Computed values

When Bi3SbSi6S18 (P3) is calculated with HSE, the volume per atom is 27.1 A^3/atom.
We ran HISS on the (11-20) surface of BeZn3Se4 (R3m) (9.7 Å film) and found that its computed band gap is 3.52 eV.
We ran PBEsol+DMFT on a neutral O-site vacancy (next to 1 Nb and 1 Ti) in Ba3NbTi2O9 (No. 164) (30-atom host supercell) and found that its largest paramagnetic-state d-shell local moment at long times is 0.384 μ_B and its instantaneous d-shell moment (maximum over sites) is 1.517 μ_B.
When a neutral Co-site vacancy (11-fold site) in Ti3Co2Pd2As4 (No. 6) (33 atoms per supercell, pure elements as reference) is calculated with GGA-PBEsol, the ΔE_f is 1.01 eV.
When neutral In on the Ga site in Zr2InGa2 (No. 127) (30-atom host supercell) is calculated with HSE, the density of states within about 0.4 eV of the Fermi energy is 0.356 states/eV per atom.
We ran vdW-DF-C09 on ScSbSe3 (No. 11) and found that its electron effective mass is 0.72 m0.
We ran SOGGA on Cs2KNa3I6 (No. 8) (remark: doubtful: it includes the strain energy of another functional's geometry) and found that its ΔE_f is -1.48 eV/atom.
When Sb substituting for S (site 2 of 3) in Ga8Te5S3 (P3m1) (1 in 9) is calculated with rVV10, the substitutional energy is 1.27 eV.